| Crystal | Space group | Functional | Result |
|---|---|---|---|
| Ti6GeC3 | P21/m, #11 | DFT-r2SCAN | ε2^inter(0.5 eV) 59; ε2^inter(0.75 eV) 41; ε2^inter(1 eV) 33; ε2^inter(1.25 eV) 28; ε2^inter(1.5 eV) 23; ε2^inter(2 eV) 16 |
| InAu3Sc2 | P-3m1, #164 | DFT-r2SCAN | ε2^inter(3 eV) 11; ε2^inter(5 eV) 9.6 |
| Zn3Pt4Mg2 | C2/m, #12 | DFT-r2SCAN | ε2^inter(0.5 eV) 77; ε2^inter(0.75 eV) 45; ε2^inter(1 eV) 33; ε2^inter(1.25 eV) 20; ε2^inter(1.5 eV) 16; ε2^inter(2 eV) 16 |
| Sc2C | P63/mmc | DFT-r2SCAN | ε2^inter(0.5 eV) 18; ε2^inter(0.75 eV) 14; ε2^inter(1 eV) 13; ε2^inter(1.25 eV) 5.8; ε2^inter(1.5 eV) 8.0; ε2^inter(2 eV) 11 |
| Zr2Zn2InGa | P-6m2 | DFT-r2SCAN | ε2^inter(3 eV) 15; ε2^inter(5 eV) 10 |
| Zn2ScLa | P4/mmm, #123 | DFT-r2SCAN | ε2^inter(0.5 eV) 46; ε2^inter(0.75 eV) 32; ε2^inter(1 eV) 28; ε2^inter(1.25 eV) 28; ε2^inter(1.5 eV) 23; ε2^inter(2 eV) 20 |
| CrCoRu2 | P4/mmm | DFT-r2SCAN | ε2^inter(0.5 eV) 98; ε2^inter(0.75 eV) 80; ε2^inter(1 eV) 60; ε2^inter(1.25 eV) 46; ε2^inter(1.5 eV) 43; ε2^inter(2 eV) 38 |
| AuPd2Ca | R-3m, #166 | DFT-r2SCAN | ε2^inter(3 eV) 9.5; ε2^inter(5 eV) 4.7 |
| Sn3GaSr2 | Pmm2, #25 | DFT-r2SCAN | ε2^inter(3 eV) 11; ε2^inter(5 eV) 6.0 |
| Zn15Pt2Sc2 | R-3m, #166 | DFT-r2SCAN | ε2^inter(0.5 eV) 118; ε2^inter(0.75 eV) 83; ε2^inter(1 eV) 47; ε2^inter(1.25 eV) 30; ε2^inter(1.5 eV) 22; ε2^inter(2 eV) 15 |
| MgZn2Al | Cmcm | DFT-r2SCAN | ε2^inter(3 eV) 13; ε2^inter(5 eV) 2.0 |
| ZnRh5Sc4 | P4/mmm, #123 | DFT-r2SCAN | ε2^inter(0.5 eV) 72; ε2^inter(0.75 eV) 59; ε2^inter(1 eV) 46; ε2^inter(1.25 eV) 28; ε2^inter(1.5 eV) 20; ε2^inter(2 eV) 11 |
| NiNb2P | P21/m, #11 | DFT-r2SCAN | ε2^inter(3 eV) 19; ε2^inter(5 eV) 13 |
| antiperovskite Nd3SnN | Pm-3m | r²SCAN+rVV10 | ε2^inter(0.5 eV) 2.2; ε2^inter(0.75 eV) 1.0; ε2^inter(1 eV) 16; ε2^inter(1.25 eV) 30; ε2^inter(1.5 eV) 21; ε2^inter(2 eV) 15 |
| Ag2ZnAl | Cm | DFT-r2SCAN | ε2^inter(0.5 eV) 51; ε2^inter(0.75 eV) 41; ε2^inter(1 eV) 24; ε2^inter(1.25 eV) 15; ε2^inter(1.5 eV) 18; ε2^inter(2 eV) 23 |
| PdY2Se | Cmcm, #63 | DFT-r2SCAN | ε2^inter(3 eV) 7.2; ε2^inter(5 eV) 7.2 |
| CuPdTi4 | Cmmm, #65 | DFT-r2SCAN | ε2^inter(0.5 eV) 53; ε2^inter(0.75 eV) 43; ε2^inter(1 eV) 31; ε2^inter(1.25 eV) 32; ε2^inter(1.5 eV) 39; ε2^inter(2 eV) 28 |
| AuAgLaCa | F-43m, #216 | DFT-r2SCAN | ε2^inter(3 eV) 6.1; ε2^inter(5 eV) 7.1 |
| AuCoSr2N | P4/mmm, #123 | DFT-r2SCAN | ε2^inter(3 eV) 7.7; ε2^inter(5 eV) 4.9 |
| ZnMgBa2 | Fm-3m, #225 | DFT-r2SCAN | ε2^inter(3 eV) 6.8; ε2^inter(5 eV) 1.7 |
| ScGd3O | Pm-3m, #221 | DFT-r2SCAN | ε2^inter(3 eV) 9.0; ε2^inter(5 eV) 4.0 |
| VSc2C2 | C2/c, #15 | DFT-r2SCAN | ε2^inter(0.5 eV) 40; ε2^inter(0.75 eV) 34; ε2^inter(1 eV) 23; ε2^inter(1.25 eV) 16; ε2^inter(1.5 eV) 11; ε2^inter(2 eV) 8.5 |
| Au8CuGe2 | C2/m, #12 | DFT-r2SCAN | ε2^inter(0.5 eV) 92; ε2^inter(0.75 eV) 74; ε2^inter(1 eV) 52; ε2^inter(1.25 eV) 38; ε2^inter(1.5 eV) 29; ε2^inter(2 eV) 19 |
| Rh2SrGeAs | I4mm, #107 | DFT-r2SCAN | ε2^inter(3 eV) 11; ε2^inter(5 eV) 6.3 |